When RhSbTeO₆ (P2₁/c, #14) is calculated with r2SCAN+rVV10, the volume is 12.2 Å^3/atom.
We ran DFT-r2SCAN on CrPa₂Si₂ (C2/c, #15) and found that its volume is 19.6 Å^3/atom.
We ran r2SCAN+rVV10 on SiS₃ (Cm, #8) and found that its volume is 23.9 Å^3/atom.
We ran r2SCAN+rVV10 on TiMg₂CN₄ (Cm, #8) and found that its volume is 10.2 Å^3/atom.